Computed values

According to r²SCAN+rVV10, one Xe atom in SiO₂ (amorphous) (at one cell's lowest site, centred 3.07 Å from the nearest atom of the undisturbed glass, closest contact Xe to O 3.18 Å, at rest) (remark: a learned potential made the glass) has a Bader effective charge of xenon of 0.05 e, a maximum displacement magnitude among the glass matrix atoms of 0.13 Å and a ΔE_strain of the amorphous host of 0.08 eV. According to r²SCAN on HSE06 geometries, arsenic replacing aluminum in w-AlN (charge -3, spin 1/2, about C1 symmetry, nucleus: As with 1 N at 2.01 Å and 2 Al at 2.52 to 2.58 Å, part of the defect and with the most spin) (remark: this charge is never the stable one; the isotropic part lacks core polarization; in a test radical the isotropic part was over 25% off the all-electron value) has an isotropic part of the ⁷⁵As hyperfine interaction of 81.7 MHz and a ⁷⁵As anisotropic hyperfine constant b (A∥ = a + 2b) of 186 MHz. At the r²SCAN+rVV10//rev-vdW-DF2 level, NH₂N* dissociation to NHN* + H* at the (211) surface of iridium (remark: the same calculation in rev-vdW-DF2 missed its lab check) shows a transition-state energy relative to the adsorbed reactant of 0.84 eV. At the r²SCAN+rVV10 level, a single Cu adatom at a close-packed step of Ag(100) shows a step-foot site energy referenced to the terrace of -0.312 eV. According to ωB97M-V//PBE0-D3(BJ), the gas-phase reaction Ta(SiMe3)F4 → TaF4 + SiMe3 (remark: not checked against measurements) has a bond dissociation enthalpy (BDE) at 298 K of 243.7 kJ mol⁻¹, a reaction free energy at 298 K and 1 bar of 194 kJ mol⁻¹, a reaction free energy at 500 K and 1 bar of 157 kJ mol⁻¹ and a reaction free energy at 700 K and 1 bar of 122 kJ mol⁻¹. According to PBE0-D3(BJ)//ωB97X-D3(BJ), the gas-phase dissociative electron attachment e⁻ + TiCl3(NHtBu) → TiCl3⁻ + NHtBu (remark: not checked against measurements) has a thermodynamic energy threshold E_thr at 0 K of 1.21 eV. According to DFT (PBEsol), wurtzite Al0.83Sc0.17N with La on 12.5% of the cation sites (stress-free, one quasi-random Al34Sc8La6N48 cell) (remark: not checked against measurements) has an a-axis lattice constant of 3.300 Å and a c-axis lattice parameter of 5.118 Å. At the r²SCAN+rVV10 level, a shorted capacitor of tetragonal (P4mm) PbTiO3 (001) between Ni-ended NiAl(001) electrodes (17 cation planes thick, ending in TiO2, CsCl-type NiAl strained to fit the film, abrupt single-domain model) (remark: not checked against measurements) shows a mid-film ε_⊥ (vs. bulk clamped to the film's in-plane lattice) of -2.3 % and a mean out-of-plane polar cation–anion off-centring in the bulk material of 0.41 Å.